We ran r2SCAN on HfCrCN in Cm and found that its maximum site-projected spin moment is 2.385 μB. We ran r2SCAN on an isolated sheet of CrInS₃ in Cmc2₁ (1L) and found that its maximum site-projected spin moment is 2.928 μB.